Computed values

crystal & space group & case & theory & remark & result \\
\hline
Se2 Sm1 Tl1 & R-3m & - & HSE06 & - & net moment 1.3 μB/atom \\
ordered GaSe0.5S0.5 & Pmn21 & 2D form, 2 layers & rVV10 & - & cleavage energy 0.3 J/m2 \\
ordered Mg0.5Hg0.5S & Pmc21 & - & SevenNet-0+D3(BJ) (machine-learned potential) & - & shear modulus (Hill average) 14.89 GPa; Young's modulus (Hill average) 41.02 GPa; Poisson's ratio (Hill average) 0.377; longitudinal speed of sound in a polycrystal 3.901 km/s; transverse speed of sound in a polycrystal 1.732 km/s; elastic Debye temperature 201.2 K \\
Al1 B1 Cu2 Se4 & I-4 & (100) slab, 8.1 Å film & HISS+SOC & doubtful: it includes the strain energy of another functional's geometry & surface energy 0.9 J/m2 \\
Ga4 W1 & Im-3m & neutral Ga self-interstitial (Ga_i), 25-atom cell, W-rich & PBEsol & - & defect formation energy 0.6 eV \\
La2 Ni2 Zn1 & C2/m & - & r²SCAN & - & density of states within about 0.4 eV of the Fermi level 0.754 states/eV per atom; shear modulus (Hill average) 19.94 GPa; Young's modulus (Hill average) 54.92 GPa; Poisson's ratio (Hill average) 0.377; longitudinal speed of sound in a polycrystal 3.666 km/s; transverse speed of sound in a polycrystal 1.629 km/s \\
WTlOBr4 & P-1 & P substituting for O, 1 in 4 & optB88-vdW & - & density of states within about 0.4 eV of the Fermi level 0.471 states/eV per atom \\
N6 Nb4 Ta1 Zr1 & P3m1 & Sb substituting for Nb (Sb_Nb) (site 4 of 4), 1 in 16 & r²SCAN & - & substitution energy 6.7 eV \\